Simulation summary

| crystal | space group | system | method | result |
|---|---|---|---|---|
| KLaHf2O6 | C2/m, #12 | - | HSE06@PBE | calculated direct band gap 5.284 eV |
| delafossite LuAgO2 | - | [11-20] axis strained by +1.5%, remaining dimensions unchanged | DFT (PBEsol) | static εr 11.2 |
| Cd2HgS2Se | Imm2, #44 | - | Stillinger-Weber (force field) | lowest zone-center optical phonon frequency (negative if imaginary) 77.45 cm^-1 |
| Zr4AlGe | P-6m2 | - | PET-OMAD-S (machine-learned potential) | volume 19.4 Å^3/atom |
| CsRbLi4Cl6 | C2/m, #12 | +1% equibiaxial strain in (001), other strain components zero | DFT (PBE) | average nearest-neighbor distance ⟨dNN⟩ 2.598 Å; minimum first-shell distance around Rb 3.451 Å; distance from rubidium to the furthest atom in its first coordination sphere 4.473 Å |
| CoRu | P2/m, #10 | - | MACE-MPA-0 (machine-learned potential) | formation enthalpy 0.18 eV per atom |
| Sr2GaNbO6 | P4/mmm | +3.6% shear strain between [100] and [001] | DFT (PBE) | energy relative to the unstrained structure 4.626 meV/atom; shearing stress (τ) 3.169 GPa |
| W2CuPt | Pmm2, #25 | - | DFT (PBEsol) | formation enthalpy 0.04 eV per atom |